## amorphous SiO2 with 4.1 OH per nm², reaction [CH3O3S]* + HfCl4 → Cl* + [CH3O3S]HfCl3 at a full inhibitor layer of methanesulfonic acid (bound by MeSO3H + OH* → CH3SO3* + H2O; 3.4 per nm²), less one molecule per cell,, 1.45 nm² cell, gas at 10 Pa
transition-state theory on r²SCAN+rVV10 results
remark: not checked against measurements; an unconfirmed saddle; one patch of a glass that a learned potential made; the separated products may be too high; the slab has a lower form; with estimated vibrations
log10 of the net turnover frequency in s⁻¹ at 150 °C, neglecting competing reactions: -0.3
log10 of the net turnover frequency in s⁻¹ at 250 °C, neglecting competing reactions: 0.3
log10 of the net turnover frequency in s⁻¹ at 350 °C, neglecting competing reactions: 0.0

## thermal atomic layer deposition of iridium on Ir(211) with Ir(MeCp)(cod) as precursor and H2O as co-reactant, doses: 10 Pa for 2 s then 100 Pa for 10 s, with 5 s purges, cod: 1,5-cyclooctadiene
a mean-field microkinetic model on RPBE//rev-vdW-DF2 (worse than guessing on published processes) results
remark: this model missed its lab check; every site acts as a step edge in the model; the precursor already loosens a ligand as it lands; the model has no sink for the precursor's carbon, so any that stays limits growth; no sign that the precursor is stable
highest temperature of the ALD window, scanned from 50 to 400 °C: 400 °C

## gaseous CCl2Br, name: bromodichloromethyl radical
ωB97M-V//ωB97X-D3(BJ) results
energy change on structural relaxation of the cation after vertical ionization: -0.46 eV
anion relaxation energy (E_relaxed − E_neutral geometry): -1.15 eV

## amorphous In-Zn oxide (In:Zn = 1:2), Zn atom (bonded to 5 O; 3.71 Å from the defect) at an O vacancy holding two H (charge +2; as one H on metal and a hydroxyl; the missing O was bonded to 2 In and 2 Zn; nearest metals Zn at 1.9 Å, In at 2.0 Å, In at 2.3 Å, Zn at 3.0 Å and Zn at 3.5 Å)
LAK on r²SCAN geometries results
remark: such values missed their lab check; a learned potential made the glass
⁶⁷Zn quadrupolar coupling constant C_Q: 19.4 MHz

## rutile O2Sn [P42/mnm, tetragonal], point defect Mg(Sn), defects of charge -2, no scattering by free electrons or holes, mean over crystal directions
r²SCAN + T-matrix and Boltzmann transport results
remark: this method missed its lab check on dopants that give free carriers; the defect's scattering is probably a little low
concentration of defects at which the phonon thermal conductivity at 300 K falls by 10%: 3.9e+19 per cm³
concentration of defects at which the phonon thermal conductivity at 300 K falls by 50%: 5.8e+20 per cm³

## reactant complex of the gas-phase reaction Si(CH3)3(N(CH3)2) + Si(OH)(OSiH3)3 → Si(CH3)3(OSi(OSiH3)3) + HN(CH3)2, singlet; second reactant: a molecular model of a lone silanol; surface modeled: silica
PBE0-D3(BJ)//ωB97X-D3(BJ) results
remark: not checked against measurements
ΔH(298 K) relative to separated reactants: -55.3 kJ mol⁻¹

## elementary step CH3N(CH2)CH3* + O* → CH3N(CH)CH3* + OH* on Ru(0001)
harmonic transition-state theory on optB88-vdW//rev-vdW-DF2 results
remark: the same calculation in rev-vdW-DF2 missed its lab check on barriers
log10 of the forward rate constant in site⁻¹ s⁻¹ at 200 °C and unit coverages: -1.7
log10 of the forward rate constant in site⁻¹ s⁻¹ at 300 °C and unit coverages: 0.9
log10 of the forward rate constant in site⁻¹ s⁻¹ at 400 °C and unit coverages: 2.8
log10(k_rev/s⁻¹) at 300 °C, per site at unit coverages: 4.5

## TiN(111)/o-Hf0.5Zr0.5O2/TiN(111) heterostructure with extra O at an areal density of 5.6 nm⁻², O atom (bonded to 2 Zr at 2.10 to 2.43 Å and 2 Hf at 2.13 to 2.33 Å; 4.0 Å into the orthorhombic Hf0.5Zr0.5O2 from the electrode's outer plane that the polarization points away from) in a stack
PBEsol ΔSCF on r²SCAN geometries results
remark: atoms' shifts narrowly missed their lab check; one small model of the interface; the oxide has a head-to-head domain wall; the oxide's binding energies are probably too high
BE(O 1s) from the Fermi level after calibration against a single measured line: 531.57 eV